Compound & Case & Functional & Remark & Result \\
\hline
clean ruthenium (0001) surface & reaction Ru(tmm)(CO)3 → Ru(tmm)(CO)2* + CO* (Ru(tmm)(CO)3 = tricarbonyl(trimethylenemethane)ruthenium) at a full inhibitor layer of (tert-butyl)(dimethylamino)dimethylsilane (bound by SiMe2(tBu)(NMe2) → SiC8H20N* + ½ H2; 1.9 per nm²), less one molecule per cell,, 1.57 nm² cell & optB88-vdW//r2SCAN+rVV10 & not checked against measurements & reaction energy to the adsorbed products, relative to the separated reactants -3.45 eV \\
a-HfO$_{2}$ (6.7 OH/nm²) & reaction MoCl5 → MoCl4* + Cl* at a full inhibitor layer of bis(dimethylamino)dimethylsilane (bound by SiMe2(NMe2)2 + H* → SiC4H12N* + C2H7N; 1.7 per nm²), less one molecule per cell,, 1.19 nm² cell & r2SCAN+rVV10 & not checked against measurements; in the adsorbed product the ligand only bridges to the surface; one patch of a glass that a learned potential made & reaction energy to the adsorbed products, relative to the separated reactants -2.29 eV \\
clean copper (100) surface & reaction [C4H9S]* + MoCl5 → Cl* + [C4H9S]MoCl4 at a full inhibitor layer of butanethiol (bound by BuSH → C4H9S* + ½ H2; 5.9 per nm²), less one molecule per cell,, 1.01 nm² cell & rev-vdW-DF2//r2SCAN+rVV10 & not checked against measurements; the reference layer relaxed to a lower form & ΔE$_{rxn}$ (separated reactants → separated products) -0.34 eV \\
bare W(110) & reaction [C6H5N]H* + Ta(NtBu)(NMe2)3 → [C6H5N]Ta(NtBu)(NMe2)2* + HNMe2 (Ta(NtBu)(NMe2)3 = (tert-butylimido)tris(dimethylamido)tantalum) at a full inhibitor layer of aniline (bound by aniline → C6H6N* + ½ H2; 2.7 per nm²), less one molecule per cell,, 1.48 nm² cell & rev-vdW-DF2//r2SCAN+rVV10 & not checked against measurements & reaction energy to the adsorbed products, relative to the separated reactants -0.98 eV; ΔE$_{rxn}$ (separated reactants → separated products) -0.74 eV \\
α-cristobalite SiO$_{2}$(101) surface with 4.9 Cl atoms per nm² & reaction Cl* + Hf(NEtMe)4 → NEtMe* + HfCl(NEtMe)3 (Hf(NEtMe)4 = tetrakis(ethylmethylamido)hafnium), 1.63 nm² cell & optB88-vdW//r2SCAN+rVV10 & not checked against measurements & ΔE$_{rxn}$ (separated reactants → separated products) -1.06 eV; energy of the separated products relative to the separated reactants, with surface annealing -1.16 eV \\
bare TiN(100) surface & reaction [C7H6O]* + Mo(CO)6 → [C7H6O]Mo(CO)5* + CO at a full inhibitor layer of benzaldehyde (bound by benzaldehyde → benzaldehyde*; 2.2 per nm²), less one molecule per cell,, 1.78 nm² cell & rev-vdW-DF2//r2SCAN+rVV10 & not checked against measurements; its electronic state is in doubt & reaction energy to the adsorbed products, relative to the separated reactants -0.22 eV; ΔE$_{rxn}$ (separated reactants → separated products) 0.06 eV \\
clean molybdenum (110) surface & reaction MoO2Cl2 → MoO2Cl2* (between the inhibitors) at a full inhibitor layer of pyridine (bound by pyridine → C5H4N* + ½ H2; 4.6 per nm²), 1.54 nm² cell & r2SCAN+rVV10 & not checked against measurements; the inhibitors move aside, over an unknown barrier & reaction energy to the adsorbed products, relative to the separated reactants -3.35 eV \\